First-principles data

Calculations on CaIr2 (P63/mmc) with DFT (r2SCAN) yield an energy of formation of -0.55 eV/atom.

With DFT (r2SCAN), we obtain for orthorhombic AgCuZrS3 (No. 62) an energy of formation of -1.00 eV/atom.

With r2SCAN+rVV10, we obtain for monoclinic BaAl2SnS6 (No. 15) an energy of formation of -1.29 eV/atom.

With DFT (r2SCAN), we obtain for orthorhombic Mn5Co6Al (No. 65) an energy of formation of -0.20 eV/atom.

Calculations on tetragonal LiAgIn2Te4 (No. 121) with r2SCAN+rVV10 yield an energy of formation of -0.53 eV/atom.

Calculations on InPuF6 (Fm-3m) with r2SCAN+U yield an energy of formation of -3.43 eV/atom.

With DFT (r2SCAN), we obtain for triclinic Co5Ni4Pt (No. 1) an energy of formation of -0.02 eV/atom.

Calculations on tetragonal CrMnCuAu (No. 119) with DFT (r2SCAN) yield an energy of formation of -0.13 eV/atom.